First-principles data

- AgCo2Ru (P3m1): LAK (remark: doubtful: it includes the strain energy of another functional's geometry) E_f 0.34 eV per atom
- SnMnF6 (P-1): vdW-DF2 (remark: doubtful: it includes the strain energy of another functional's geometry) E_f -2.61 eV per atom
- ordered Al0.5Ga0.5As0.75Sb0.25 (Amm2): r²SCAN E_f -0.43 eV per atom
- HgAg2SiSTe3 (Cm): r²SCAN E_f -0.21 eV per atom
- NiMoTi2 (P4/mmm): MS1 E_f -0.28 eV per atom
- Nb2WTaP4 (Fmm2): r²SCAN E_f -0.93 eV per atom
- MoKLiSe4 (I-4): r²SCAN E_f -0.80 eV per atom
- GaSrCaSi (Amm2): PET-MAD-S 1.6 (machine-learned potential) E_f -0.56 eV per atom
- ScAsO4 (Cmmm): LAK E_f -2.39 eV per atom
- ordered Y2Si0.5Ge1.5O7 (Pm): r²SCAN E_f -2.99 eV per atom
- SnPbMg2Se4 (P2/m): r²SCAN E_f -0.95 eV per atom
- CuHf (P4/nmm): RPA@r2SCAN E_f -0.15 eV per atom
- SnPt8 (I4/mmm): PET-OMat-S (machine-learned potential) E_f -0.16 eV per atom
- Au3Ag5V2 (Amm2): PBEsol (remark: doubtful) E_f 0.10 eV per atom
- CaSr3S3O (Amm2): MACE-MPA-0+D3(BJ) (machine-learned potential) E_f -2.38 eV per atom
- Ga5AlP6 (P31m): r²SCAN E_f -0.55 eV per atom
- InYSe2 (R-3m): PBEsol E_f -1.29 eV per atom
- Pb6S5 (C2/m): PBEsol E_f -0.43 eV per atom
- Sr2Y2AgAuSe6 (Amm2): MACE-MPA-0 (machine-learned potential) E_f -1.51 eV per atom
- Ta2Nb2CN (Imm2): PBEsol E_f -0.70 eV per atom
- Cu3ScLuLa (I4/mmm): MACE-MPA-0 (machine-learned potential) E_f -0.23 eV per atom
- Al3Ga4P3Sb4 (R3m): PBEsol E_f -0.19 eV per atom
- Al3CuAu2 (P-3m1): LDA E_f -0.27 eV per atom
- ZnAsInS4 (Imma): PBEsol E_f -0.46 eV per atom